Formula & Space group & System & Functional & Formation energy of the unrelaxed defect [eV] & Variation of the total magnetic moment [μB] \\
\hline
InPt2Sr2 & No. 15 & neutral vacant strontium site (Va_Sr), under strontium-rich conditions & r²SCAN & 2.91 & 0.0 \\